When the pristine monoclinic HfO2(-111) slab after swapping 3.1 O atoms per nm² for 2 Cl atoms each (1.31 nm² surface cell) is calculated with r2SCAN+rVV10 (remark: from a provisional projection), the baseline mean ICOHP per surviving Hf–O back bond, prior to modification, surface Hf that goes on to bond 1 added Cl is -4.43 eV and the ⟨ICOHP⟩ of intact Hf–O backbonds, after modification, surface Hf with 1 added Cl is -4.53 eV.

We ran r2SCAN ΔSCF on r2SCAN+rVV10 geometries on a surface Al atom (bonded to 6 Ru and 4 Al, and to O of the adsorbate; level with the adsorbate-free surface's top heavy atom) beside intact adsorbed acetylacetone (enol) on clean RuAl(110) (adsorbate coverage of 1.00 per nm²) (remark: its lab check passed, but had no case like this) and found that its ΔE_B(Al 2p3/2) relative to the substrate line is 0.66 eV, its initial-state contribution to the Al 2p3/2 core-level shift relative to the substrate peak is 0.64 eV and its relaxation contribution to the Al 2p3/2 chemical shift with respect to the substrate peak is 0.02 eV.